Calculated properties

Calculations on InB₂N₃ (P3m1) with SCAN0 yield a calculated band gap of 2.04 eV.
Calculations on BeCu2SiTe4 (I-42m) with hybrid DFT (HSE06) yield an atomic volume of 25.2 Å³ per atom.
Calculations on Ca₂MoO₅ (C2) with DFT (r2SCAN) (remark: doubtful) yield an electron effective mass m* of 3.39 m0.
With hybrid DFT (HSE06), we obtain for La₄CuAu₂Ge (Pmm2) an atomic volume of 27.4 Å³ per atom.